DFT results

* a single Cu adatom on bare IrO2(110), unreacted with the surface: RPBE (remark: the same calculation in r2SCAN+rVV10 missed its lab check; may include a change of the surface itself; the thin slab distorts) adsorption energy relative to the isolated gas-phase atom (positive = exothermic) 2.37 eV
* a single Pd adatom on bare TiC(100), unreacted with the surface: PBEsol (remark: the same calculation in r2SCAN+rVV10 missed its lab check) adsorption energy relative to the isolated gas-phase atom (positive = exothermic) 3.59 eV
* single Ni adatom on hydroxylated monoclinic HfO2(-111), with 2.3 terminal OH and 2.3 bridging OH per nm², unreacted with the surface: HSE06+D3(BJ)//r2SCAN+rVV10 (remark: the same calculation in r2SCAN+rVV10 missed its lab check) adsorption energy relative to the isolated gas-phase atom (positive = exothermic) 2.01 eV
* Re/RuAl(110) (single adatom, bare surface), unreacted with the surface: RPBE (remark: the same calculation in r2SCAN+rVV10 missed its lab check) adsorption energy relative to the isolated gas-phase atom (positive = exothermic) 4.87 eV
* isolated copper atom adsorbed on pristine monoclinic WO3(001), unreacted with the surface: HSE06+D3(BJ)//r2SCAN+rVV10 (remark: the same calculation in r2SCAN+rVV10 missed its lab check; the program warned about an electronic state) adsorption energy relative to the isolated gas-phase atom (positive = exothermic) 2.67 eV
* manganese adatom on iridium (111), unreacted with the surface: RPBE (remark: the same calculation in r2SCAN+rVV10 missed its lab check) adsorption energy relative to the isolated gas-phase atom (positive = exothermic) 3.29 eV
* single Bi adatom on β-Si3N4(10-10) with 4.5 NH2 and 4.5 NH per nm², unreacted with the surface: rev-vdW-DF2 (remark: the same calculation in r2SCAN+rVV10 missed its lab check) adsorption energy relative to the isolated gas-phase atom (positive = exothermic) 0.34 eV
* single Ti atom adsorbed on monolayer 1T-PtSe2, including any reaction with the surface: PBEsol (remark: the same calculation in r2SCAN+rVV10 missed its lab check; an atom lies within the surface; it reacts with the surface, and a lower structure may well be missing) adsorption energy relative to the isolated gas-phase atom (positive = exothermic) 6.21 eV